DFT results

Formula & Space group & Functional & Result \\
\hline
RbWCl6 & C2/c & r²SCAN+U+rVV10 & mean atomic spin moment of tungsten including its induced spin density 1 μB \\
monoclinic SrSe₂F₁₀ & No. 15 & r²SCAN+rVV10 & B0 32 GPa \\